RbKP2O6 (C2) (gap: HSE06, wavelength: 589, thickness: 500) was studied in r²SCAN with independent particles and HSE06's gap, where absorption reaches 1 per μm (remark: by direct transitions alone, 0.59 eV above the indirect gap), where its photon energy at which absorption reaches 1 per μm equals 7.65 eV. FeSi-type AlPd was studied in DFT (r2SCAN), where its volume equals 14 Å³ per atom.